| compound | space group | case | theory | incompressibility [GPa] |
|---|---|---|---|---|
| LaY2Cu | P4/mmm | - | PBEsol | 46 |
| ordered Na<sub>0.5</sub>Li<sub>0.5</sub>CaAs<sub>0.5</sub>P<sub>0.5</sub> | Pm, #6 | 2 + 2 superlattice | PET-OMat-S (machine-learned potential) | 36 |